Task: estimate the PBE0-D3(BJ)//ωB97X-D3(BJ) result for the gas-phase dissociative electron attachment e⁻ + Mo(NtBu)2(NH2) → Mo(NtBu)(NH2)⁻ + NtBu (remark: not checked against measurements).
Answer: Eth (thermochemical, 0 K) 3.99 eV

Task: estimate the ωB97M-V//ωB97X-D3(BJ) result for the gas-phase dissociative ionization e⁻ + TiCpH → TiCp + H⁺ + 2 e⁻ (remark: not checked against measurements; a ground state's spin is unsure).
Answer: Eth (thermochemical, 0 K) 16.71 eV

Q: What does r2SCAN-D4//ωB97X-D3(BJ) give for the gas-phase ion-pair formation e⁻ + IrH(PF3) → IrH⁺ + PF3⁻ + e⁻ (remark: not checked against measurements; includes a large, rough spin-orbit shift)?
A: The Eth (thermochemical, 0 K) is 11.52 eV.

Task: estimate the r2SCAN-D4//ωB97X-D3(BJ) result for dissociative electron ionisation of an isolated SeI2 molecule into SeI⁺, atomic iodine and 2 outgoing electrons (remark: not checked against measurements).
Answer: Eth (thermochemical, 0 K) 10.19 eV

Task: estimate the r2SCAN-D4//ωB97X-D3(BJ) result for the gas-phase dissociative ionization e⁻ + AlH2(NEt2) → AlH(NEt2) + H⁺ + 2 e⁻ (remark: not checked against measurements).
Answer: Eth (thermochemical, 0 K) 17.05 eV

Task: estimate the ωB97M-V//ωB97X-D3(BJ) result for the gas-phase ion-pair formation e⁻ + Zr(OMe)3 → Zr(OMe)2⁺ + OCH3⁻ + e⁻ (remark: not checked against measurements).
Answer: Eth (thermochemical, 0 K) 9.40 eV

Task: estimate the r2SCAN-D4//ωB97X-D3(BJ) result for the gas-phase dissociative ionization e⁻ + Ti(NEtMe)4 → Ti(NEtMe)3⁺ (rearranged) + NEtMe + 2 e⁻ (remark: not checked against measurements).
Answer: Eth (thermochemical, 0 K) 8.33 eV

Task: estimate the ωB97M-V//ωB97X-D3(BJ) result for the gas-phase ion-pair formation e⁻ + SiF2(NHMe) → SiF2⁻ + NHMe⁺ (rearranged) + e⁻ (remark: not checked against measurements).
Answer: Eth (thermochemical, 0 K) 7.84 eV

Task: estimate the PBE0-D3(BJ)//ωB97X-D3(BJ) result for dissociative attachment of a free electron to an isolated SI molecule to form S⁻ and I (remark: not checked against measurements).
Answer: Eth (thermochemical, 0 K) 0.27 eV

Task: estimate the B2GP-PLYP-D3(BJ)//ωB97X-D3(BJ) result for the gas-phase ion-pair formation e⁻ + SiMe2(OEt) → SiMe(OEt)⁺ + CH3⁻ + e⁻ (remark: not checked against measurements).
Answer: Eth (thermochemical, 0 K) 9.93 eV

Q: What does ωB97M-V//ωB97X-D3(BJ) give for the electron-induced dipolar dissociation of gaseous MgCl(NH2) into MgCl⁺ and NH2⁻ (remark: not checked against measurements)?
A: The Eth (thermochemical, 0 K) is 10.56 eV.

Task: estimate the B2GP-PLYP-D3(BJ)//ωB97X-D3(BJ) result for the gas-phase dissociative ionization e⁻ + AlMe(OSiMe3) → AlMe + OSiMe3⁺ (rearranged) + 2 e⁻ (remark: not checked against measurements).
Answer: Eth (thermochemical, 0 K) 10.24 eV

Task: estimate the CCSD(T)//ωB97X-D3(BJ) result for the gas-phase dissociative ionization e⁻ + CH2FCHF2 → CHF2CHF + H⁺ + 2 e⁻ (parent molecule: 1,1,2-trifluoroethane).
Answer: Eth (thermochemical, 0 K) 17.91 eV

Q: What does PBE0-D3(BJ)//ωB97X-D3(BJ) give for the dissociative attachment process e + InH3(AsH3) → H + InH2(AsH3)⁻ in the gas phase (remark: not checked against measurements)?
A: The Eth (thermochemical, 0 K) is 1.68 eV.

Q: What does ωB97M-V//ωB97X-D3(BJ) give for the gas-phase ion-pair formation e⁻ + YCl3(NHMe2) → YCl3⁻ + HNMe2⁺ + e⁻ (remark: not checked against measurements)?
A: The Eth (thermochemical, 0 K) is 8.43 eV.

Q: What does B2GP-PLYP-D3(BJ)//ωB97X-D3(BJ) give for the CF3⁺ + HCHO + 2e⁻ channel in electron ionization of gas-phase OCH2CF3 (parent molecule: 2,2,2-trifluoroethoxyl radical) (remark: not checked against measurements)?
A: The Eth (thermochemical, 0 K) is 9.79 eV.

Q: What does PBE0-D3(BJ)//ωB97X-D3(BJ) give for the gas-phase dissociative ionization e⁻ + tBuI → tBu + I⁺ + 2 e⁻ (parent molecule: tert-butyl iodide)?
A: The Eth (thermochemical, 0 K) is 12.56 eV.

Q: What does PBE0-D3(BJ)//ωB97X-D3(BJ) give for the gas-phase ion-pair formation e⁻ + HCOCl → ClCO⁺ + H⁻ + e⁻ (remark: not checked against measurements)?
A: The Eth (thermochemical, 0 K) is 11.62 eV.

Task: estimate the ωB97M-V//ωB97X-D3(BJ) result for dissociative electron ionisation of an isolated BF2I molecule into BFI⁺, atomic fluorine and 2 outgoing electrons (remark: not checked against measurements).
Answer: Eth (thermochemical, 0 K) 14.49 eV

Task: estimate the PBE0-D3(BJ)//ωB97X-D3(BJ) result for the gas-phase ion-pair formation e⁻ + Ti(allyl)Cl3 → Ti(allyl)Cl2⁺ + Cl⁻ + e⁻ (remark: not checked against measurements).
Answer: Eth (thermochemical, 0 K) 7.56 eV

Q: What does CCSD(T)//ωB97X-D3(BJ) give for the dissociative attachment process e + NHCl → Cl + NH⁻ in the gas phase (remark: not checked against measurements)?
A: The Eth (thermochemical, 0 K) is 2.26 eV.

Task: estimate the PBE0-D3(BJ)//ωB97X-D3(BJ) result for the gas-phase dissociative electron attachment e⁻ + BCl2(OiPr) → BCl2 + OiPr⁻ (remark: not checked against measurements).
Answer: Eth (thermochemical, 0 K) 4.05 eV

Q: What does CCSD(T)//ωB97X-D3(BJ) give for the gas-phase ion-pair formation e⁻ + BH3(NMe3) → BH2(NMe3)⁺ + H⁻ + e⁻ (remark: not checked against measurements)?
A: The Eth (thermochemical, 0 K) is 8.75 eV.

Task: estimate the B2GP-PLYP-D3(BJ)//ωB97X-D3(BJ) result for the gas-phase reaction e + CF3COOH → HOCO⁺ + CF3 + 2e (parent molecule: trifluoroacetic acid) (remark: this method's mean absolute error is over its lab check's limit).
Answer: Eth (thermochemical, 0 K) 11.73 eV

Q: What does B2GP-PLYP-D3(BJ)//ωB97X-D3(BJ) give for the gas-phase dissociative ionization e⁻ + HNsBu2 → CH3CH2CH(CH3)NHC(CH3)CH2CH3 + H⁺ + 2 e⁻ (parent molecule: di-sec-butylamine) (remark: this method's mean absolute error is over its lab check's limit)?
A: The Eth (thermochemical, 0 K) is 17.30 eV.

Q: What does ωB97M-V//ωB97X-D3(BJ) give for dissociative electron ionisation of an isolated SnH2Br molecule into SnHBr⁺, atomic hydrogen and 2 outgoing electrons (remark: not checked against measurements)?
A: The Eth (thermochemical, 0 K) is 10.54 eV.

Task: estimate the PBE0-D3(BJ)//ωB97X-D3(BJ) result for the gas-phase dissociative ionization e⁻ + BHEt2 → BHEt + C2H5⁺ + 2 e⁻ (remark: not checked against measurements).
Answer: Eth (thermochemical, 0 K) 12.32 eV

Q: What does B2GP-PLYP-D3(BJ)//ωB97X-D3(BJ) give for the gas-phase dissociative electron attachment e⁻ + B(NHMe)3 → B(NHMe)2⁻ + NHMe (remark: not checked against measurements)?
A: The Eth (thermochemical, 0 K) is 4.94 eV.

Task: estimate the B2GP-PLYP-D3(BJ)//ωB97X-D3(BJ) result for the gas-phase dissociative electron attachment e⁻ + PhCF3 → Ph + CF3⁻ (parent molecule: trifluoromethylbenzene) (remark: not checked against measurements).
Answer: Eth (thermochemical, 0 K) 3.02 eV

Q: What does r2SCAN-D4//ωB97X-D3(BJ) give for the gas-phase dissociative ionization e⁻ + SiMeI2 → SiMeI⁺ + I + 2 e⁻ (remark: not checked against measurements)?
A: The Eth (thermochemical, 0 K) is 10.24 eV.

Task: estimate the CCSD(T)//ωB97X-D3(BJ) result for the process PH(CF3)(g) + e⁻ → P(CF3)⁺(g, rearranged) + H(g) + 2e⁻ (remark: not checked against measurements).
Answer: Eth (thermochemical, 0 K) 11.56 eV

Task: estimate the PBE0-D3(BJ)//ωB97X-D3(BJ) result for the ZrCl⁺ + OH + 2e⁻ channel in electron ionization of gas-phase ZrCl(OH) (remark: not checked against measurements; a ground state's spin is unsure).
Answer: Eth (thermochemical, 0 K) 12.13 eV